Within PBEsol on rescaled r2SCAN geometries, phosphorus trapped by the aluminum vacancy in AlCo (Pm-3m, cubic) (remark: not checked against measurements; run without spin, though r2SCAN would give the crystal moments; the small cell strains the interstitial, raising its energy) is found to have a log₁₀ c_v for 50% P trapping at 100 °C (c_v in vacancies per host atom) of -110.1, a log₁₀ c_v for 50% P trapping at 400 °C (c_v in vacancies per host atom) of -60.9 and a log₁₀ c_v for 50% P trapping at 800 °C (c_v in vacancies per host atom) of -38.1.